hexagonal B2Hf(10-11) surface
functional: PET-MAD, on structures that it relaxed and DFT didn't
remark: on (10−11), next to B and Hf
barrier to splitting adsorbed H2 by a learned potential, which relaxed the structures: 0.33 eV
transition-state energy for splitting H2 by a learned potential, which relaxed the structures: -0.26 eV
energy of H2's fragments side by side by a learned potential, which relaxed the structures: -2.12 eV